First-principles data

## BeSrPH [P3m1, trigonal]
DFT (LDA) results
formation energy per atom: -0.86 eV/atom

## Sn2In7 [P-31m, trigonal]
r2SCAN+SOC results
formation energy per atom: 0.05 eV/atom

## Sc2InY2N5 [C2/m]
DFT-r2SCAN results
formation energy per atom: -1.60 eV/atom

## Be4Te3O [P-43m, cubic]
r2SCAN+D3(BJ) results
remark: doubtful: it includes the strain energy of another functional's geometry
formation energy per atom: -0.65 eV/atom